triclinic In₅AlAs₄Sb₂ in P1, #1, antimony-site bismuth (next to 1 Al and 3 In), 1 in 4; r²SCAN; substitution energy: 0.50 eV
orthorhombic Sr₂Y₂Cu₂SeSTe₄ in Amm2, #38; MVS; hole mass (harmonic mean over directions): 0.457 m_e
Ba2Cu6P3 in P-62m, Sr substituting for Ba, 1 in 6; r2SCAN+SOC; substitution energy: 0.18 eV
TaFeB4 in P6/mmm; OFR2; density of states within about 0.2 eV of the Fermi level: 0.349 states/eV per atom
ScIrGa₂, (110)-oriented film, about 8 Å thick (on the ordered crystal's own axes); r²SCAN; density of states within about 0.2 eV of the Fermi level: 0.560 states/eV per atom
TiIr2In in P4/mmm, neutral N interstitial, 32-atom cell; r2SCAN+D3(BJ); density of states within about 0.4 eV of the Fermi level: 0.392 states/eV per atom
Zr4TiZn5 in P4/mmm, (110) surface, 9.2 Å film; r²SCAN; surface energy: 1.86 J/m²
rhombohedral La₂PoH₄ in R3̄m, #166, neutral vacancy on the hydrogen sublattice (10-fold site), 49-atom cell, from the pure elements; PBEsol; formation energy: 1.18 eV
orthorhombic AgCuNiSn in Ama2, #40, (010) face, 8.9 Å film; vdW-DF-cx; calculated band gap: 0.00 eV
orthorhombic Co₆Mg₃AlSi₂ in Immm, #71; LDA; density of states within about 0.4 eV of the Fermi level: 0.396 states/eV per atom
CrB-type TiB, (100) face, 8.1 Å film; HSEsol; work function: 3.86 eV
cubic MgMnRhPt in F4̄3m, #216, (110) face, 4.3 Å film; PBEsol+DMFT; largest lasting moment of a d shell in the paramagnet: 3.913 μB; largest instantaneous moment of a d shell: 4.020 μB
tetragonal SrRuRhP₂ in I4̄m2, #119, (100) face, 3.9 Å film; LDA (remark: doubtful: it includes the strain energy of another functional's geometry); surface energy: 1.69 J/m²
monoclinic Nb₈V₂Mo in C2/m, #12; r2SCAN+SOC; density of states within about 0.4 eV of the Fermi level: 1.249 states/eV per atom
trigonal BaGa₂Ge₂ in P3̄m1, #164, germanium-site copper, 16.7% Cu; PBEsol; density of states within about 0.4 eV of the Fermi level: 0.359 states/eV per atom
tetragonal TaNb₂Mo₃ in P4/mmm, #123; r²SCAN; formation energy: -0.16 eV per atom
cubic TbRuGa₃ in Pm3̄m, #221; PBEsol; lattice constant a: 6.328 Å
cubic Zn₄SeTe₃ in P4̄3m, #215, neutral tellurium interstitial, 32-atom cell, from the pure elements; MS1 (remark: doubtful: it includes the strain energy of another functional's geometry); formation energy: 2.26 eV
orthorhombic Sc₂O₂ClBr in Pmm2, #25, free-standing 2D crystal, 1 layer; HISS; calculated band gap: 5.56 eV
cubic CaLaAuZn in F4̄3m, #216; HISS+SOC; calculated band gap: 0.00 eV
MgAu2Bi in P4/mmm, (110) surface, 4.8 Å film; BEEF-vdW (remark: doubtful: it includes the strain energy of another functional's geometry); surface energy: 0.61 J/m²
tetragonal TaPd₁₂Sn₃ in P4/mmm, #123, tin-site antimony (site 2 of 2), 1 in 6; r2SCAN+SOC (remark: doubtful: it includes the strain energy of another functional's geometry); substitution energy: 0.64 eV
orthorhombic PbSn₃Te₂Se₂ in Cmmm, #65; r²SCAN; formation energy: -0.36 eV per atom
orthorhombic InGaSSe in Pmn2₁, #31, (100) face, 7.8 Å film; HSE06; calculated smallest direct gap: 1.765 eV
orthorhombic RuWO₅ in Pmma, #51, neutral fluorine interstitial defect, 28-atom cell; PBEsol; density of states within about 0.4 eV of the Fermi level: 0.225 states/eV per atom
hexagonal Sc₃As₂Te in P6₃/mmc, #194, tellurium-site phosphorus, 1 in 8; r2SCAN+SOC; density of states within about 0.4 eV of the Fermi level: 0.286 states/eV per atom
orthorhombic Sc₂InN in Cmcm, #63; MS-PBEl; density of states within about 0.4 eV of the Fermi level: 0.527 states/eV per atom
trigonal CsSrSbBr₆ in P312, #149, (112̄0) face, 11.4 Å film; r²SCAN (remark: doubtful: the cells may differ in a second way, such as a distortion that only some of them made, so their differences needn't come from the stated change); electron affinity: 3.85 eV
monoclinic Sc₅Ir₆Sn in C2/m, #12, scandium-site niobium (site 2 of 3), 1 in 10; r2SCAN+SOC; density of states within about 0.4 eV of the Fermi level: 0.302 states/eV per atom
orthorhombic InGa₂Al₃As₆ in Pmm2, #25, neutral antisite indium on the arsenic sublattice (next to 4 Al), 24-atom cell; SOGGA; calculated gap between filled and empty levels: 0.000 eV
Zr5Se4 in I4/m, (110) surface, 14.6 Å film; PBEsol; surface energy: 0.61 J/m²
monoclinic Ir₂Rh₃ in P2₁/m, #11; PET-OMAD-S (machine-learned potential); volume: 13.7 Å³ per atom